[r2SCAN] tetragonal NbSiO4 in I4_1md: formation energy = -2.70 eV per atom
[revTPSS] monoclinic ordered Sn0.1875Si0.3125Ge0.5 in Cm, Cm ordering, 54% unlike pairs (remark: doubtful: it includes the strain energy of another functional's geometry): formation energy = 0.06 eV per atom
[PBE+U] BaNi2V2O8 in R-3: formation energy = -2.29 eV per atom
[PBE+D3(BJ)] Mo4Se5Te3 in P3m1: formation energy = -0.51 eV per atom
[PBEsol] TaAl in P-6m2: formation energy = -0.18 eV per atom; vs experimental value: TaAl (phase not stated): formation enthalpy -19.2 kcal/mol (298 K)
[PBEsol] orthorhombic ordered Hf0.5Zr0.25Ti0.25O2 in Cmmm: formation energy = -3.46 eV per atom
[LDA] hexagonal LiCdC12 in P6/mmm (remark: doubtful: it includes the strain energy of another functional's geometry): formation energy = 0.09 eV per atom
[PBEsol] trigonal Pt3In5Al in P3m1: formation energy = -0.52 eV per atom
[SevenNet-l3i5 (machine-learned potential)] tetragonal Ba3TaTi2O9 in P4/mmm: formation energy = -3.05 eV per atom
[PBE+D3(BJ)] trigonal ordered Sn0.5Si0.5S0.5Se1.5 in P3m1: formation energy = -0.34 eV per atom
[PBE] W2Re2S3Te5 in Pm (remark: doubtful: it includes the strain energy of another functional's geometry): formation energy = -0.16 eV per atom
[rev-vdW-DF2] TaSi3C4 in P3m1: formation energy = -0.08 eV per atom
[revTPSS] Ta2GaC MAX phase in P63/mmc: formation energy = -0.63 eV per atom
[SevenNet-0 (machine-learned potential)] monoclinic Sn2PbSiO8 in P2: formation energy = -1.59 eV per atom
[MACE-MPA-0 (machine-learned potential)] cubic MnNiS2 in Fd-3m: formation energy = -0.36 eV per atom
[LDA] orthorhombic CSi5 in Imm2: formation energy = 0.13 eV per atom
[PET-MAD-S 1.6 (machine-learned potential)] monoclinic HfPtS4 in P2/m (remark: doubtful: it includes the strain energy of another functional's geometry): formation energy = -1.05 eV per atom
[PBEsol] MgMnTe2 in R3m (remark: not the ground state; doubtful: it includes the strain energy of another functional's geometry): formation energy = -0.34 eV per atom
[r2SCAN+D3(BJ)] tetragonal BaPbF4 in P4/nmm: formation energy = -3.38 eV per atom
[PBEsol] tetragonal ordered AgGa0.5Al0.5Te2 in I-4 (remark: doubtful: it includes the strain energy of another functional's geometry): formation energy = -0.25 eV per atom
[PBEsol] BiFeO3 in R3m: formation energy = -1.24 eV per atom
[r2SCAN] monoclinic PbWO5 in Pm: formation energy = -1.58 eV per atom
[TPSS] trigonal TiSi3O8 in P3 (remark: doubtful: it includes the strain energy of another functional's geometry): formation energy = -2.90 eV per atom
[PBE] tetragonal ordered Cs0.5Rb0.5PbI3 in P4/mmm (remark: doubtful: it includes the strain energy of another functional's geometry): formation energy = -1.13 eV per atom
[PET-OMAD-S (machine-learned potential)] monoclinic PtAg3Sn4 in P2/m: formation energy = -0.14 eV per atom
[PBE] trigonal NbSnSe4 in P-3m1 (remark: doubtful: it includes the strain energy of another functional's geometry): formation energy = -0.50 eV per atom
[PBEsol] tetragonal zirconium oxysulfide (ZrOS) in I-4m2: formation energy = -1.99 eV per atom
[SevenNet-l3i5 (machine-learned potential)] WSiC2 in P3m1, P3m1 order with 25% unlike pairs: formation energy = 0.17 eV per atom
[PBE] rhombohedral Co3PdSi4 in R3 (remark: doubtful: it includes the strain energy of another functional's geometry): formation energy = -0.46 eV per atom
[vdW-DF-cx] trigonal ordered W0.5Mo0.5Se2 in P3m1 (remark: doubtful: it includes the strain energy of another functional's geometry): formation energy = -0.39 eV per atom
[r2SCAN+D3(BJ)] monoclinic Hg2ZnTe3 in C2 (remark: doubtful: it includes the strain energy of another functional's geometry): formation energy = -0.22 eV per atom
[LDA] tetragonal ordered TiPtGe0.5Si0.5 in P-4m2: formation energy = -0.96 eV per atom